First-principles data

[HISS] Ga6P2As3Sb (#156): calculated smallest direct gap = 0.621 eV